DFT results

compound & system & functional & remark & 0 K thermochemical limit for the reaction [eV] \\
\hline
dissociative electron capture by gaseous CrI$_{2}$ to give CrI + I⁻ & - & B2GP-PLYP-D3(BJ)//ωB97X-D3(BJ) & not checked against measurements & -0.54 \\
gas-phase dissociative electron attachment e⁻ + Ti(NH2)3(NMe2) → Ti(NH2)2(NMe2) + NH2⁻ & - & ωB97M-V//ωB97X-D3(BJ) & not checked against measurements & 2.91 \\
gas-phase dissociative electron attachment e⁻ + W(CO)5(CNMe) → W(CO)5 + CNMe⁻ (as loosely held pieces) & CNMe: methyl isocyanide & ωB97M-V//ωB97X-D3(BJ) & not checked against measurements & 2.34 \\
gas-phase dissociative ionization e⁻ + SnMe3(O2CH) → SnMe3 + O2CH⁺ (rearranged) + 2 e⁻ & - & B2GP-PLYP-D3(BJ)//ωB97X-D3(BJ) & not checked against measurements & 11.79 \\
the gas-phase dissociative ionization e⁻ + RhF(NH2) → Rh(NH2)⁺ + F + 2 e⁻ & - & r2SCAN-D4//ωB97X-D3(BJ) & not checked against measurements; a ground state's spin is unsure & 11.84 \\
gas-phase dissociative ionization e⁻ + SeHEt → SeEt + H⁺ + 2 e⁻ & - & r2SCAN-D4//ωB97X-D3(BJ) & not checked against measurements & 16.76 \\
gas-phase dissociative electron attachment e⁻ + AlH2Ph → AlHPh⁻ + H & - & r2SCAN-D4//ωB97X-D3(BJ) & not checked against measurements & 2.41 \\
dissociative electron capture by gaseous IrH$_{2}$F$_{2}$ to give IrH$_{2}$F + F⁻ & - & PBE0-D3(BJ)//ωB97X-D3(BJ) & not checked against measurements & 0.92 \\
gas-phase dissociative electron attachment e⁻ + Me2S → CH3SCH2⁻ (rearranged) + H & parent molecule: dimethyl sulfide & ωB97M-V//ωB97X-D3(BJ) & not checked against measurements & 1.71 \\
gas-phase ion-pair process e⁻ + ZrCl$_{3}$(OAc) → ZrCl$_{3}$⁺ + OAc⁻ + e⁻ & - & B2GP-PLYP-D3(BJ)//ωB97X-D3(BJ) & not checked against measurements & 10.04 \\
the gas-phase dissociative ionization e⁻ + TaI3 → TaI2⁺ + I + 2 e⁻ & - & B2GP-PLYP-D3(BJ)//ωB97X-D3(BJ) & not checked against measurements; includes a large, rough spin-orbit shift; a ground state's spin is unsure & 10.70 \\
gas-phase dissociative electron attachment e⁻ + Zr(SiH3)(OMe)3 → Zr(SiH3)(OMe)2 + OCH3⁻ & - & ωB97M-V//ωB97X-D3(BJ) & not checked against measurements & 3.64 \\
gas-phase dissociative ionization e⁻ + n-C5H12 → nPr + C2H5⁺ + 2 e⁻ & parent molecule: pentane & ωB97M-V//ωB97X-D3(BJ) & - & 11.70 \\
the gas-phase dissociative electron attachment e⁻ + GaCl3(NH3) → GaCl2(NH3) + Cl⁻ & - & r2SCAN-D4//ωB97X-D3(BJ) & not checked against measurements & 0.85 \\
ionizing electron–RuCl2(CO) collision in the gas phase that yields the RuCl2 cation, a neutral CO fragment and 2 free electrons & - & PBE0-D3(BJ)//ωB97X-D3(BJ) & not checked against measurements & 11.10 \\
the gas-phase ion-pair formation e⁻ + GaEtCl2 → GaCl2⁻ + C2H5⁺ + e⁻ & - & PBE0-D3(BJ)//ωB97X-D3(BJ) & not checked against measurements & 8.10 \\